Simulation summary

KRuO3 (No. 221) / PBEsol / cell volume per atom 11.5 Å^3/atom